DFT results

- hydroxylated (001) surface of anatase TiO₂ with 4.7 terminal OH groups per nm², Zr atom (in C8H26N4Zr; bonded to 4 N, and to 2 O of the surface) of reacted Zr(NMe2)4 (turned into C8H26N4Zr (with H2 from the slab, on O)), adsorbed at a surface density of 0.78 × 10¹⁴ per cm²: HSE06 ΔSCF on r²SCAN+rVV10 geometries (remark: its lab check passed, but had no case like this; the real surface's full reconstruction is left out; its calibration, in a metal, may not carry over; other products may be lower; less sure for a transition metal in a compound) Zr 3d5/2 BE (vs. E_vac of the adsorbate-free surface, one-point calibration to experiment) 186.63 eV
- hydroxylated (1̄11) face of monoclinic-phase ZrO₂ bearing 4.5 bridging OH groups per square nanometer, surface Zr atom (bonded to 6 O, and to P of the adsorbate; 1.6 Å below the adsorbate-free surface's top heavy atom) beside intact adsorbed PH3, adsorbed at a surface density of 0.75 × 10¹⁴ per cm²: HSE06 ΔSCF on r²SCAN+rVV10 geometries (remark: its lab check passed, but had no case like this; its calibration, in a metal, may not carry over; less sure for a transition metal in a compound) Zr 3d5/2 BE (vs. E_vac of the adsorbate-free surface, one-point calibration to experiment) 185.83 eV
- bare, unpassivated (1̄11) surface of the monoclinic polymorph of HfO₂, Zr atom (in C9H17N2Zr; bonded to 2 N and 5 C, and to 2 O of the surface) of the adsorbed product of the step ZrCp(NMe2)3 → Zr(C5H5)(NMe2)2* + NMe2*, adsorbed at a surface density of 0.76 × 10¹⁴ per cm²: HSE06 ΔSCF on r²SCAN+rVV10 geometries (remark: its lab check passed, but had no case like this; its calibration, in a metal, may not carry over; the product may have lower forms; less sure for a transition metal in a compound) Zr 3d5/2 BE (vs. E_vac of the adsorbate-free surface, one-point calibration to experiment) 186.65 eV
- α-cristobalite SiO2(101) with 4.9 single silanols per nm², Zr atom (in C9H17N2O3Zr; bonded to 2 N and 3 C, and to O of the surface) of the adsorbed product of the step O-Zr(C5H5)(NMe2)2* + O3 → O-Zr(NMe2)2(C5H5O3)* (earlier: ZrCp(NMe2)3 binds at O-H and loses NMe2 as HNMe2), coverage 0.61 per nm²: HSE06 ΔSCF on r²SCAN+rVV10 geometries (remark: its lab check passed, but had no case like this; its calibration, in a metal, may not carry over; the product may have lower forms; less sure for a transition metal in a compound) Zr 3d5/2 BE (vs. E_vac of the adsorbate-free surface, one-point calibration to experiment) 186.07 eV